Simulation summary

HSE06 on r2SCAN geometries run on amorphous Ga-Zn mixed oxide with a molar Ga-to-Zn ratio of 5:1, O atom (bonded to 3 Ga; 2.42 Å from the defect) at interstitial H (charge -1; as H on metal; nearest metals Ga at 1.7 Å, Ga at 2.0 Å, Ga at 2.2 Å, Ga at 2.7 Å and Ga at 2.9 Å) (remark: such values missed their lab check; a learned potential made the glass; usually not the lowest form at this charge) finished: quadrupole coupling C_Q of ¹⁷O = 6.00 MHz
r2SCAN+SOC run on H2NaPd3 in Cmmm, crystal structure from r2SCAN, cell edges c, a, b in order of increasing length finished: ballistic conductance per area (across the (111) plane) = 0.569 ×10¹⁵ S/m²
a collision-limit estimate on r2SCAN-D4//PBE0-D3(BJ) run on the gas-phase reaction PdCl2(PMe3)2 → PdCl(PMe3)2 + Cl (remark: not checked against measurements) finished: log10 of an upper bound on the high-pressure rate constant in s⁻¹ (200 °C) = -22.8, log10 of an upper bound on the high-pressure rate constant in s⁻¹ (300 °C) = -15.7, log10 of an upper bound on the high-pressure rate constant in s⁻¹ (400 °C) = -10.8
CCSD(T)//ωB97X-D3(BJ) run on SiH(NH2)2 + H channel of gas-phase SiH2(NH2)2 dissociation (remark: not checked against measurements) finished: bond dissociation energy at 0 K = 3.98 eV
PBE0-D3(BJ) run on gaseous ZnHF finished: dipole moment = 2.14 D, HOMO energy = -9.77 eV, calculated HOMO-LUMO gap = 9.16 eV, zero-point energy = 22.3 kJ/mol, standard entropy at 298 K = 233 J/(mol K), harmonic wavenumber of the strongest infrared band = 490 cm-1
r2SCAN run on amorphous In-Ga-Zn oxide (In:Ga:Zn = 1:2:1), In atom (bonded to 5 O; 3.99 Å from the defect) at interstitial H (charge -1; as a hydroxyl; nearest metals In at 2.6 Å, Ga at 2.6 Å, In at 2.6 Å, Ga at 2.9 Å and Ga at 3.3 Å) (remark: not checked against measurements; a learned potential made the glass; metals trap two of the electrons, and in HSE06 such forms are almost never as stable as charge +1; includes a lasting rearrangement of the glass; without the cell's charged background, about 0.2 eV higher per unit of positive charge; with the core hole its sign may differ) finished: initial-state In 1s binding-energy shift (relative to its element's mean in the defect-free film) = -0.12 eV, initial-state In 1s binding-energy shift (relative to the same atom without the defect) = 0.06 eV
rev-vdW-DF2 run on reaction Ni(dmap)2* → Ni(CH3N(CH3)CHCH(CH3)O)(dmap)* + H* on Ni/Si-terminated NiSi(111) precovered with 2.6 Si per nm², 1.54 nm² cell, dmap: 1-dimethylamino-2-propoxide (remark: this method missed its lab check on clean surfaces' barriers; it binds differently on the clean surface) finished: energy of the transition state less that on the clean surface, both relative to the gas = 1.01 eV
ωB97X-D3(BJ) run on gas-phase abstraction Pt(acac)2 + OH → Pt(CH3C(O)CHC(CH2)O)(acac) + H2O, acac: acetylacetonate finished: C-H distance (reacting bond in the first reactant) = 1.10 Å, C-H Mayer bond order (reacting bond in the first reactant) = 0.96, Hirshfeld charge on the Pt in the first reactant = 0.34 e, Hirshfeld charge on the C at the reaction site in the first reactant = -0.11 e
LAK on r2SCAN geometries run on InGaZnO4 with an amorphous structure, O atom (bonded to 1 In, 1 Ga and 2 Zn at 1.91 to 2.35 Å), quenched, defect-free, sample ID 7 (remark: such values missed their lab check; a learned potential made the glass) finished: quadrupole coupling C_Q of ¹⁷O = -1.21 MHz
DD-PBE0 on HSE06 geometries run on diamond cubic silicon in Fd-3m, interstitial Au, charge 0, spin 1/2, about Td symmetry, nucleus: Si with 4 Si at 2.34 to 2.35 Å, 4.83 Å from the atom with the most spin, mean of 4 alike (remark: this charge is never the stable one; probably depends on the cell's size) finished: net spin on the atom (in its Voronoi cell) = 0.036 electrons
PBEsol run on LiNi2P2 in I4/mmm, geometry optimized at the r²SCAN level finished: ballistic conductance per area (across the (001) plane) = 0.630 ×10¹⁵ S/m², ballistic conductance per area (across the (100) plane) = 0.688 ×10¹⁵ S/m², ballistic conductance per area (across the (110) plane) = 0.677 ×10¹⁵ S/m², ballistic conductance per area (across the (101) plane) = 0.680 ×10¹⁵ S/m², ballistic conductance per area (across the (111) plane) = 0.671 ×10¹⁵ S/m²
transition-state theory on ωB97M-V//r2SCAN+rVV10 run on AlN(0001) surface terminated by NH2 on three quarters of the top Al and by NH3 on the remaining quarter, reaction N-H* + MoO2Br2 → N-MoOBr2(OH)*, cell footprint 1.00 nm², gas pressure set to 10 Pa (remark: r2SCAN+rVV10 missed its lab check on sticking probabilities; a lower path may exist; a proton moves first, over the path's highest saddle; includes a surface proton's move; other bonds change too; the polar slab has an unscreened field; the product can fall back, so it assumes a further step that takes 1 s; with estimated vibrations) finished: log10 of the net rate per site in s⁻¹, ignoring competing reactions (150 °C) = -2.5, log10 of the net rate per site in s⁻¹, ignoring competing reactions (250 °C) = -4.7, log10 of the net rate per site in s⁻¹, ignoring competing reactions (350 °C) = -6.3, log10 of the net rate per site in s⁻¹, ignoring competing reactions (450 °C) = -7.4
r2SCAN run on MoN in Pnma, Cu on Mo's site finished: Bader charge of Cu = 0.73 e, magnetic moment of Cu = 0.0 μB, relaxation volume = -1.2 Å³, shortest Cu-N distance = 2.20 Å, shortest Cu-Mo distance = 2.74 Å
PBE0-D3(BJ) run on gaseous [ZnHCl]2 finished: Zn-H distance (centre to ligand) = 1.520 Å, Zn-Cl distance (centre to ligand) = 2.306 Å, intrinsic atomic orbital charge on the central Zn = 1.19 e, Bader charge on the central Zn = 0.93 e, distance between the two central atoms = 3.212 Å
r2SCAN run on O vacancy with 2 neighboring O replaced by 2 N, near the a-HfO2/a-In2O3 interface, z = 2.4 Å into amorphous In2O3, with z = 0 at interface 1 (remark: one site in one model; a metastable level in HSE06; the glass itself may hold the carrier; a nearby site is lower; a lower state of another sort isn't counted; the same calculation in HSE06 missed its lab check) finished: transition level above valence band of amorphous In2O3 (+2/+1) = 0.45 eV
HSE06 ΔSCF on r2SCAN+rVV10 geometries run on monoclinic HfO2(-111) hydroxylated to 2.3 bridged and 2.3 terminal OH groups/nm², surface O atom (bonded to H and Hf, and to In of the adsorbate; 0.1 Å above the adsorbate-free surface's top heavy atom) beside intact adsorbed InMe3, adsorption density 0.76 nm⁻² (remark: its lab check passed, but had no case like this) finished: core-level O 1s binding energy (from the vacuum level of the adsorbate-free surface, calibrated to one measured line) = 536.42 eV, core-level O 1s binding-energy shift (relative to the substrate's own line) = 1.23 eV